DFT-r2SCAN gives the Mn-O pair (Mn on Al's site and interstitial O) in Al (space group Fm-3m) (108-site supercell, 2.06 Å apart, sharing no host neighbours, O beside 3 Al) a change in the relaxation volume on pairing of 3.1 Å³, a largest displacement of a host atom of 0.14 Å, a Bader charge of Mn of -0.19 e, a shortest Mn-Al distance of 2.66 Å, a displacement of Mn off the lattice site of 0.22 Å and a Bader charge of O of -1.76 e. DFT-r2SCAN gives interstitial B paired with Mg substituting for Cu in Cu (space group Fm-3m, cubic) (108-site supercell, 4.07 Å apart, sharing 1 host neighbour, B beside 6 Cu) a change in the relaxation volume on pairing of 0.5 Å³, a largest displacement of a host atom of 0.20 Å, a Bader charge of Mg of 1.53 e, a shortest Mg-Cu distance of 2.54 Å, a displacement of Mg off the lattice site of 0.04 Å and a Bader charge of B of -0.25 e. DFT-r2SCAN gives interstitial C paired with Ti substituting for Ru in Ru (space group P63/mmc, hexagonal) (96-site supercell, 3.34 Å apart, sharing 3 host neighbours, C beside 6 Ru) a change in the relaxation volume on pairing of -0.2 Å³, a largest displacement of a host atom of 0.11 Å, a Bader charge of Ti of 1.43 e, a shortest Ti-Ru distance of 2.64 Å, a displacement of Ti off the lattice site of 0.04 Å and a Bader charge of C of -0.84 e. DFT-r2SCAN predicts that the N-N pair (interstitial N) in CuAl2 (space group I4/mcm) (θ phase structure, 96-site supercell, 4.94 Å apart, sharing no host neighbours, each N beside 4 Al) has a change in the relaxation volume on pairing of 0.5 Å³, a largest displacement of a host atom of 0.22 Å, a shortest N-Al distance (the lower of its 2 distinct values) of 1.87 Å and a shortest N-Al distance (the higher of its 2 distinct values) of 1.89 Å. DFT-r2SCAN predicts that interstitial C paired with Al substituting for Rh in Rh (space group Fm-3m, cubic) (108-site supercell, 4.27 Å apart, sharing 1 host neighbour, C beside 6 Rh) has a change in the relaxation volume on pairing of -0.2 Å³, a largest displacement of a host atom of 0.12 Å, a Bader charge of Al of 2.08 e, a shortest Al-Rh distance of 2.62 Å, a displacement of Al off the lattice site of 0.02 Å and a Bader charge of C of -0.56 e. DFT-r2SCAN gives interstitial N paired with Al substituting for Mo in Mo (space group Im-3m, cubic) (108-site supercell, 2.37 Å apart, sharing 2 host neighbours, N beside 5 Mo) a change in the relaxation volume on pairing of 0.4 Å³, a largest displacement of a host atom of 0.34 Å, a Bader charge of Al of 1.15 e, a shortest Al-Mo distance of 2.75 Å, a displacement of Al off the lattice site of 0.02 Å and a Bader charge of N of -1.57 e. DFT-r2SCAN gives the In_Ag–Zn_Ag defect pair in Ag (space group Fm-3m, cubic) (108-site supercell, 5.03 Å apart, on lattice sites 5.03 Å apart, sharing 2 host neighbours) a change in the relaxation volume on pairing of 1.0 Å³, a largest displacement of a host atom of 0.05 Å, a Bader charge of In of 0.46 e, a shortest In-Ag distance of 2.92 Å, a displacement of In off the lattice site of 0.01 Å and a Bader charge of Zn of 0.33 e. DFT-r2SCAN gives the substitutional Al-Al pair on Ir sites in Ir (space group Fm-3m, cubic) (108-site supercell, 2.82 Å apart, on lattice sites 2.72 Å apart, sharing 4 host neighbours) a change in the relaxation volume on pairing of 0.2 Å³, a largest displacement of a host atom of 0.03 Å, a Bader charge of Al of 2.21 e, a shortest Al-Ir distance of 2.68 Å and a displacement of Al off the lattice site of 0.05 Å. DFT-r2SCAN predicts that the substitutional Mn-Mn pair on Co sites in Co (space group Fm-3m, cubic) (108-site supercell, 4.98 Å apart, on lattice sites 4.97 Å apart, sharing 1 host neighbour, parallel moments) has a change in the relaxation volume on pairing of 0.1 Å³, a largest displacement of a host atom of 0.04 Å, a Bader charge of Mn of 0.49 e, a shortest Mn-Co distance of 2.49 Å and a displacement of Mn off the lattice site of 0.00 Å.